Calculated properties

We ran a fit to the RPA's screening (on r2SCAN's bands) on indium monoselenide (space group Pnma) and found that its range-separation parameter of the model dielectric function is 1.16 Å⁻¹. We ran full matrix elements in PBEsol, on HSE06's bands on HoLiSe2 (space group R-3m) (carriers: electrons) and found that its electron mobility calculated with full electron–phonon matrix elements is 78 cm²/(V s). We ran r²SCAN on CdSr4Si7 (space group P-6m2) and found that its enthalpy of formation is -0.40 eV/atom. When Sn11Ti3O7 (space group P21) is calculated with r²SCAN, the enthalpy of formation is -1.49 eV/atom. When RuRh3In4 (space group P4/mmm) is calculated with r2SCAN+rVV10, the K0 is 183 GPa. We ran Boltzmann equation in r2SCAN on IrY6O12 (space group R-3) (remark: without scattering by spins) and found that its κL,max/κL,min at 300 K (r2SCAN, BTE) is 1.26, its minimum principal component of κph(300 K) from the BTE at the r²SCAN level is 5.06 W/(m·K) and its mean κ_lat at T = 300 K obtained by solving the phonon Boltzmann equation with r2SCAN force constants is 5.49 W/(m·K). We ran r2SCANh on AlZnON (space group Pmc21) and found that its ion-clamped dielectric constant is 4.00, its min. optical phonon freq. (Γ point) is 109 cm⁻¹ and its maximum phonon frequency ω_max at Γ (with NAC) is 917 cm⁻¹. We ran r²SCAN on Sn2CaO5 (space group Cmcm) and found that its lattice thermal conductivity along the a axis at 300 K from the Boltzmann transport equation with r2SCAN is 5.13 W/(m·K), its b-axis lattice thermal conductivity at 300 K from the Boltzmann transport equation with r2SCAN is 4.08 W/(m·K), its lattice thermal conductivity along [001] at 300 K obtained by solving the BTE with r2SCAN force constants is 4.37 W/(m·K), its cutoff MFP giving half of the total lattice thermal conductivity at 300 K by the BTE with the r2SCAN meta-GGA is 14.4 nm, its directionally averaged lattice thermal conductivity κl at 300 K for a monoisotopic composition (Peierls–Boltzmann equation, r2SCAN) is 4.56 W/(m·K) and its proportion of heat-carrying phonon scattering due to four-phonon interactions in an r2SCAN BTE calculation at 300 K is 20.9 %. When CaCr3O4 (space group Pm-3n) is calculated with r2SCAN+U, the computed Eg (direct) is 1.76 eV. We ran r²SCAN on palladium aluminate(100) (space group I-42d) and found that its valence band maximum below the vacuum level is 5.96 eV. We ran r2SCANh on magnesium tungstate (space group C2) and found that its static relative permittivity is 16.8. Experimentally, MgWO4 (P2/c) has a static permittivity of 18 (298 K, eps11 component, 5-500 kHz). When ScCsP2S6 (space group P312) is calculated with DD-r2SCANH with spin-orbit coupling, the lowest direct band-to-band transition energy minus band gap in DD-r2SCANH is 0.07 eV. We ran r²SCAN on ZnSi4C3N2 (space group I-4m2) and found that its mass density is 3.90 g/cm³ and its crystal binding energy relative to isolated atoms is 5.77 eV/atom. When ScW3Re (space group R3m) is calculated with Meep, on r2SCAN, the wire-grid PER at 365 nm is 40.3 dB and the pass-axis transmittance of the wire grid at 365 nm is 65 %. When scandium aluminate (space group Pbca) is calculated with r²SCAN, the net spin moment is 0.00 μ_B/atom. When CaGeSi (space group P-6m2) is calculated with r²SCAN, the net spin moment is 0.00 μ_B/atom.